formula & case & functional & remark & result \\
\hline
a-InGaZnO (In:Ga:Zn = 10:1:1) & Zn atom (bonded to 4 O; 2.62 Å from the defect) at interstitial H (charge -1; as a hydroxyl; nearest metals Ga at 2.4 Å, In at 2.4 Å, Zn at 2.6 Å, In at 2.8 Å and In at 3.1 Å) & HSE06 on r²SCAN geometries & such values missed their lab check; a learned potential made the glass; metals trap two of the electrons, and in HSE06 such forms are almost never as stable as charge +1; includes a lasting rearrangement of the glass & ⁶⁷Zn quadrupolar coupling constant C_Q 10.7 MHz \\
a-InGaZnO (In:Ga:Zn = 3:1:2) & Zn atom (bonded to 5 O; 2.94 Å from the defect) at interstitial H (charge -1; as H on metal; nearest metals Ga at 1.8 Å, In at 1.8 Å, Zn at 2.9 Å, In at 3.0 Å and In at 3.3 Å) & LAK on r²SCAN geometries & such values missed their lab check; a learned potential made the glass; usually not the lowest form at this charge; the sign means little, as η is near 1 & ⁶⁷Zn quadrupolar coupling constant C_Q 19.6 MHz \\
a-GaZnO (Ga:Zn = 1:2) & Zn atom (bonded to 4 O; 3.60 Å from the defect) at interstitial H (charge +1; as a hydroxyl; nearest metals Zn at 2.5 Å, Zn at 2.5 Å, Zn at 2.5 Å, Zn at 2.9 Å and Ga at 2.9 Å) & LAK on r²SCAN geometries & such values missed their lab check; a learned potential made the glass & ⁶⁷Zn quadrupolar coupling constant C_Q -21.1 MHz \\
a-InZnO (In:Zn = 1:1) & Zn atom (neighbours O at 2.01, 2.01, 2.03 and 2.05 Å; H at 1.78 Å; nearest metal Zn at 2.72 Å; 1.78 Å from the defect) at interstitial H (charge -1; as H on metal; nearest metals Zn at 1.8 Å, In at 1.9 Å, Zn at 2.0 Å, Zn at 3.0 Å and In at 3.1 Å) & LAK on r²SCAN geometries & such values missed their lab check; a learned potential made the glass; it may ionize in a larger cell; usually not the lowest form at this charge & ⁶⁷Zn quadrupolar coupling constant C_Q 16.4 MHz; electric field gradient asymmetry parameter 0.23 \\
a-InGaZnO (In:Ga:Zn = 4:2:3) & Zn atom (bonded to 4 O; 3.19 Å from the defect) at interstitial H (charge -1; as a hydroxyl; nearest metals Zn at 2.3 Å, Zn at 2.5 Å, Zn at 2.7 Å, In at 2.7 Å and In at 2.8 Å) & LAK on r²SCAN geometries & such values missed their lab check; a learned potential made the glass; it may ionize in a larger cell; metals trap two of the electrons, and in HSE06 such forms are almost never as stable as charge +1 & ⁶⁷Zn quadrupolar coupling constant C_Q 22.5 MHz \\
amorphous In-Zn oxide (In:Zn = 1:3) & Zn atom (bonded to 4 O; 3.91 Å from the defect) at interstitial H (charge +1; as a hydroxyl; nearest metals Zn at 2.4 Å, Zn at 2.5 Å, Zn at 2.6 Å, In at 2.7 Å and Zn at 2.8 Å) & r2SCAN & such values missed their lab check; a learned potential made the glass; includes a lasting rearrangement of the glass & ⁶⁷Zn quadrupolar coupling constant C_Q 28.7 MHz; electric field gradient asymmetry parameter 0.38 \\
amorphous In-Ga-Zn oxide (In:Ga:Zn = 1:1:2) & Zn atom (bonded to 4 O; 2.48 Å from the defect) at interstitial H (charge -1; as a hydroxyl; nearest metals Zn at 2.4 Å, Zn at 2.4 Å, Zn at 2.5 Å, Ga at 2.8 Å and In at 3.0 Å) & LAK on r²SCAN geometries & such values missed their lab check; a learned potential made the glass; it may ionize in a larger cell; metals trap two of the electrons, and in HSE06 such forms are almost never as stable as charge +1 & ⁶⁷Zn quadrupolar coupling constant C_Q 9.1 MHz \\
amorphous Ga-Zn oxide (Ga:Zn = 5:1) & Zn atom (bonded to 4 O; 3.60 Å from the defect) at an O vacancy (charge 0; the missing O was bonded to 3 Ga; nearest metals Ga at 1.5 Å, Ga at 1.9 Å, Ga at 2.5 Å, Ga at 3.1 Å and Ga at 3.5 Å) & r2SCAN & such values missed their lab check; a learned potential made the glass & ⁶⁷Zn quadrupolar coupling constant C_Q 37.9 MHz; electric field gradient asymmetry parameter 0.78 \\
amorphous In-Ga-Zn oxide (In:Ga:Zn = 1:3:6) & Zn atom (bonded to 4 O at 1.94 to 1.99 Å), defect-free, quenched sample 1 & r²SCAN with semicore states & such values missed their lab check; a learned potential made the glass; the sign means little, as η is near 1 & ⁶⁷Zn quadrupolar coupling constant C_Q -15.3 MHz \\
InGaZnO$_4$ (amorphous) & Zn atom (bonded to 4 O; 3.48 Å from the defect) at an O vacancy holding two H (charge +2; as one H on metal and a hydroxyl; the missing O was bonded to 2 Ga and 1 Zn; nearest metals Ga at 2.0 Å, Zn at 2.1 Å, Ga at 2.5 Å, Ga at 3.1 Å and In at 3.4 Å) & LAK on r²SCAN geometries & such values missed their lab check; a learned potential made the glass & ⁶⁷Zn quadrupolar coupling constant C_Q 15.3 MHz \\
a-InGaZnO (In:Ga:Zn = 5:1:6) & Zn atom (bonded to 4 O; 3.53 Å from the defect) at an O vacancy holding one H (charge -1; as H on metal; the missing O was bonded to 1 In, 1 Ga and 1 Zn; nearest metals Ga at 1.8 Å, Zn at 2.1 Å, In at 2.7 Å, In at 3.0 Å and Zn at 3.0 Å) & LAK on r²SCAN geometries & such values missed their lab check; a learned potential made the glass; it may ionize in a larger cell; metals trap two of the electrons, and in HSE06 such forms are almost never as stable as charge +1; includes a lasting rearrangement of the glass & ⁶⁷Zn quadrupolar coupling constant C_Q 14.8 MHz \\
a-GaZnO (Ga:Zn = 2:1) & Zn atom (bonded to 4 O at 1.93 to 2.00 Å), melt-quench model no. 1, without defects & LAK on r²SCAN geometries & such values missed their lab check; a learned potential made the glass & ⁶⁷Zn quadrupolar coupling constant C_Q -10.1 MHz \\
a-InGaZnO (In:Ga:Zn = 2:1:2) & Zn atom (bonded to 4 O at 1.91 to 2.07 Å), melt-quench model no. 1, without defects & HSE06 on r²SCAN geometries & such values missed their lab check; a learned potential made the glass & ⁶⁷Zn quadrupolar coupling constant C_Q 21.3 MHz \\
a-InGaZnO (In:Ga:Zn = 5:1:3) & Zn atom (bonded to 4 O at 1.93 to 2.00 Å), melt-quench model no. 1, without defects & r2SCAN & such values missed their lab check; a learned potential made the glass & ⁶⁷Zn quadrupolar coupling constant C_Q -16.4 MHz; electric field gradient asymmetry parameter 0.63 \\
a-InGaZnO (In:Ga:Zn = 2:1:1) & Zn atom (bonded to 5 O; 3.29 Å from the defect) at interstitial H (charge -1; as H on metal; nearest metals In at 1.9 Å, In at 1.9 Å, In at 2.9 Å, Zn at 3.3 Å and Ga at 3.4 Å) & LAK on r²SCAN geometries & such values missed their lab check; a learned potential made the glass; usually not the lowest form at this charge & ⁶⁷Zn quadrupolar coupling constant C_Q -22.5 MHz \\
amorphous In-Ga-Zn oxide (In:Ga:Zn = 1:2:1) & Zn atom (bonded to 4 O; 3.67 Å from the defect) at an O vacancy (charge 0; the missing O was bonded to 2 Ga and 1 Zn; nearest metals Ga at 1.5 Å, Ga at 1.6 Å, Zn at 2.1 Å, Zn at 3.4 Å and Ga at 3.5 Å) & HSE06 on r²SCAN geometries & such values missed their lab check; a learned potential made the glass; the sign means little, as η is near 1 & ⁶⁷Zn quadrupolar coupling constant C_Q -26.1 MHz \\
amorphous In-Ga-Zn oxide (In:Ga:Zn = 4:1:1) & Zn atom (bonded to 5 O at 1.92 to 2.28 Å), defect-free, quenched sample 4 & LAK on r²SCAN geometries & such values missed their lab check; a learned potential made the glass & ⁶⁷Zn quadrupolar coupling constant C_Q -26.1 MHz \\
a-InZnO (In:Zn = 1:2) & Zn atom (with a share of the trapped electrons; neighbours O at 1.93, 1.98 and 2.01 Å; nearest metal In at 2.77 Å; 2.1 Å from the defect) at an O vacancy (charge 0; the missing O was bonded to 3 In and 1 Zn; nearest metals In at 1.2 Å, Zn at 2.1 Å, In at 2.3 Å, In at 3.1 Å and In at 3.2 Å) & LAK on r²SCAN geometries & such values missed their lab check; a learned potential made the glass; the structure isn't a minimum in HSE06 & ⁶⁷Zn quadrupolar coupling constant C_Q 17.8 MHz; electric field gradient asymmetry parameter 0.19 \\
amorphous Ga-Zn oxide (Ga:Zn = 1:5) & Zn atom (bonded to 4 O; 3.68 Å from the defect) at interstitial H (charge -1; as H on metal; nearest metals Zn at 1.6 Å, Zn at 1.8 Å, Zn at 1.9 Å, Zn at 3.3 Å and Zn at 3.4 Å) & r2SCAN & such values missed their lab check; a learned potential made the glass; usually not the lowest form at this charge & ⁶⁷Zn quadrupolar coupling constant C_Q -17.3 MHz; electric field gradient asymmetry parameter 0.84 \\
a-InGaZnO (In:Ga:Zn = 1:3:2) & Zn atom (bonded to 4 O; 3.02 Å from the defect) at an O vacancy (charge +2; the missing O was bonded to 1 In, 1 Ga and 1 Zn; nearest metals In at 2.2 Å, Ga at 2.5 Å, Zn at 2.7 Å, Zn at 3.0 Å and Ga at 3.8 Å) & HSE06 on r²SCAN geometries & such values missed their lab check; a learned potential made the glass; includes a lasting rearrangement of the glass & ⁶⁷Zn quadrupolar coupling constant C_Q 40.4 MHz \\
amorphous In-Ga-Zn oxide (In:Ga:Zn = 1:1:4) & Zn atom (neighbours O at 1.92, 1.96, 1.97 and 2.08 Å; nearest metal In at 2.89 Å; 2.33 Å from the defect) at interstitial H (charge +1; as a hydroxyl; nearest metals Zn at 2.3 Å, Zn at 2.4 Å, Zn at 2.5 Å, Zn at 2.6 Å and In at 2.7 Å) & LAK on r²SCAN geometries & such values missed their lab check; a learned potential made the glass; the sign means little, as η is near 1 & ⁶⁷Zn quadrupolar coupling constant C_Q -18.3 MHz; electric field gradient asymmetry parameter 0.92 \\
a-InGaZnO (In:Ga:Zn = 2:1:3) & Zn atom (bonded to 4 O; 2.68 Å from the defect) at interstitial H (charge +1; as a hydroxyl; nearest metals Zn at 2.5 Å, Zn at 2.5 Å, In at 2.7 Å, Zn at 2.7 Å and In at 3.0 Å) & HSE06 on r²SCAN geometries & such values missed their lab check; a learned potential made the glass & ⁶⁷Zn quadrupolar coupling constant C_Q -13.8 MHz \\